DFT results

crystal & space group & theory & cell volume per atom [Å^3/atom] \\
\hline
Ti8AgPdZn2 & I4/mmm & r2SCAN & 16.3 \\
PtCoGa & P-1 & PET-OMat-S (machine-learned potential) & 13.7 \\
SrIr2Si2 & No. 139 & r2SCAN & 17.8 \\
SnGe6Se3S2Te2 & No. 44 & PBEsol & 23.2 \\